First-principles data

Task: estimate the r²SCAN-D4/SMD//B3LYP-D4 result for the aqueous cleavage of the Si-O bond of Si-OH at a corner of the cage Si4O6, whose other corners bear H (a cluster model of SiO2) by H3PO4 (3 further explicit waters, etchant at 1 mol/L, associative path) (remark: this method missed its lab check).
Answer: Gibbs free energy of the reactant complex relative to the separated reactants at 25 °C 9.2 kJ mol⁻¹, ΔG(INT1, adduct) at 25 °C relative to separated reactants 26.8 kJ mol⁻¹, free energy of the hydrogen-transfer transition state TS2 with respect to the isolated reactants at 25 °C 33.8 kJ mol⁻¹, G(INT2, adduct) − G(separated reactants) at 25 °C 36.8 kJ mol⁻¹, Gibbs free energy change from the isolated reactants to transition state 3 (silicon–oxygen bond scission) at 25 °C 48.0 kJ mol⁻¹ and relative Gibbs energy of the post-reaction complex (25 °C, separated reactants as zero) 28.2 kJ mol⁻¹

Q: What does r²SCAN-D4/SMD//B3LYP-D4 give for Si–F bond cleavage in SiH$_{3}$-F via acid hydrolysis with H$_{3}$O⁺ in water (3 further explicit waters, etchant at 1 mol/L, associative path) (remark: this method missed its lab check; probably too high, as the hydronium must stay beside the bond)?
A: The Gibbs free energy of the reactant complex relative to the separated reactants at 25 °C is 30.8 kJ mol⁻¹, the Gibbs energy of the addition intermediate at 25 °C measured from the isolated reactants is 46.3 kJ mol⁻¹, the Gibbs free energy ΔG at 25 °C of the second transition state, in which the Si–F bond breaks and H is transferred, referenced to infinitely separated reactants is 69.7 kJ mol⁻¹ and the relative Gibbs energy of the post-reaction complex (25 °C, separated reactants as zero) is 50.5 kJ mol⁻¹.

Task: estimate the ωB97M-V/C-PCM//B3LYP-D4 result for the aqueous cleavage of the Al-N bond of [Al(OH)3-NH2]⁻ (a cluster model of AlN in an alkali) by HF with H3O⁺ (3 further explicit waters, etchant at 1 mol/L, its parts already together, a path on which the metal first binds the new group) (remark: this method missed its lab check; includes the metal's uptake of water; the metal may hold too few waters).
Answer: Gibbs free energy of the reactant complex relative to the separated reactants at 25 °C -149.6 kJ mol⁻¹, ΔG‡(TS1) relative to separated reactants (Al–F formation + 3 H transfers, 25 °C) -134.6 kJ mol⁻¹, Gibbs energy with respect to the infinitely separated reactants of the intermediate with the bond intact and a new group other than water coordinated to the metal at 25 °C -200.6 kJ mol⁻¹, Gibbs free energy of TS2 (Al–N bond cleavage) relative to the separated reactants at 25 °C -177.0 kJ mol⁻¹ and relative Gibbs energy of the post-reaction complex (25 °C, separated reactants as zero) -214.4 kJ mol⁻¹

Task: estimate the r²SCAN-D4/SMD//B3LYP-D4 result for the aqueous cleavage of the Si-F bond of Si(OSiH3)2(OH)-F (a cluster model of fluorinated SiO2) by water (3 further explicit waters, in pure water, associative path) (remark: this method missed its lab check).
Answer: Gibbs free energy of the reactant complex relative to the separated reactants at 25 °C 9.7 kJ mol⁻¹, free energy of the Si–O bond-forming transition state TS1 relative to the isolated reactants at 25 °C 37.6 kJ mol⁻¹, ΔG(INT1, adduct) at 25 °C relative to separated reactants 27.0 kJ mol⁻¹, Gibbs energy ΔG at 25 °C of transition state 2 (3 hydrogen transfers) referenced to infinitely separated reactants 42.7 kJ mol⁻¹, G(INT2, adduct) − G(separated reactants) at 25 °C 41.3 kJ mol⁻¹ and free-energy change from the separated reactants to the third transition state at 25 °C (breaking of the Si-F bond and transfer of 2 H) 54.8 kJ mol⁻¹

Q: What does ωB97M-V/SMD//B3LYP-D4 give for aqueous-phase Ge–O hydrolysis of Ge(OH)$_{2}$F-OSiH$_{3}$, a cluster mimicking the oxide on SiGe, with H$_{3}$O⁺ as the acid (3 further explicit waters, etchant at 1 mol/L, associative path) (remark: this method missed its lab check; probably too high, as the hydronium must stay beside the bond)?
A: The Gibbs free energy of the reactant complex relative to the separated reactants at 25 °C is 32.2 kJ mol⁻¹, the free energy of the Ge–O bond-forming transition state TS1 relative to the isolated reactants at 25 °C is 45.2 kJ mol⁻¹, the ΔG(INT1, adduct) at 25 °C relative to separated reactants is 31.9 kJ mol⁻¹, the Gibbs energy ΔG at 25 °C of transition state 2 (2 hydrogen transfers) referenced to infinitely separated reactants is 50.2 kJ mol⁻¹, the G(INT2, adduct) − G(separated reactants) at 25 °C is 46.3 kJ mol⁻¹ and the Gibbs free energy change from the isolated reactants to transition state 3 (germanium–oxygen bond scission) at 25 °C is 52.5 kJ mol⁻¹.

Q: What does PBE0-D3(BJ)/SMD//B3LYP-D4 give for the aqueous cleavage of the Si-O bond of Si(CH=CH2)(OH)2-OSiH3 (a cluster model of a low-k film or a silane's monolayer) by water (helped by H3PO4) (3 further explicit waters, etchant at 1 mol/L, associative path) (remark: this method missed its lab check)?
A: The Gibbs free energy of the reactant complex relative to the separated reactants at 25 °C is 5.3 kJ mol⁻¹, the free energy of the Si–O bond-forming transition state TS1 relative to the isolated reactants at 25 °C is 69.1 kJ mol⁻¹, the ΔG(INT1, adduct) at 25 °C relative to separated reactants is 64.3 kJ mol⁻¹, the G(INT2, adduct) − G(separated reactants) at 25 °C is 78.8 kJ mol⁻¹, the relative Gibbs energy of TS3 (Si-O scission and H transfer, 25 °C, separated reactants = 0) is 81.3 kJ mol⁻¹ and the relative Gibbs energy of the post-reaction complex (25 °C, separated reactants as zero) is 32.5 kJ mol⁻¹.

Task: estimate the ωB97M-V/SMD//B3LYP-D4 result for the aqueous cleavage of the Si-O bond of Si(OCH3)2(CH2OC(O)(C(CH3)(=CH2)))-OCH3 by OH⁻ (3 further explicit waters, etchant at 1 mol/L, associative path) (remark: this method missed its lab check).
Answer: Gibbs free energy of the reactant complex relative to the separated reactants at 25 °C 29.8 kJ mol⁻¹, free energy of the Si–O bond-forming transition state TS1 relative to the isolated reactants at 25 °C 54.2 kJ mol⁻¹, Gibbs energy of the addition intermediate at 25 °C measured from the isolated reactants 4.4 kJ mol⁻¹, Gibbs energy change from the separated reactants to transition state 2 (Si–O bond scission accompanied by 2 hydrogen transfers) at 25 °C 36.0 kJ mol⁻¹ and relative Gibbs energy of the post-reaction complex (25 °C, separated reactants as zero) -22.6 kJ mol⁻¹

Task: estimate the PBE0-D3(BJ)/SMD//B3LYP-D4 result for Sn(OH)$_{3}$–OSn(OH)$_{3}$ + H$_{3}$O⁺(aq) (Sn–O acid hydrolysis, SnO$_{2}$ cluster model) (no further explicit waters, etchant at 1 mol/L, hydrolysis) (remark: this method missed its lab check; includes the metal's uptake of water; the metal may hold too few waters; with so few waters the separated reactants lie too high, so the etchant seems too reactive; forms with a further bridge, which can be much lower, were left out).
Answer: Gibbs free energy of the reactant complex relative to the separated reactants at 25 °C -60.7 kJ mol⁻¹, Gibbs energy of the transition state relative to the separated reactants (Sn-O breaks and H transfer, 25 °C) -16.1 kJ/mol and relative Gibbs energy of the post-reaction complex (25 °C, separated reactants as zero) -26.1 kJ mol⁻¹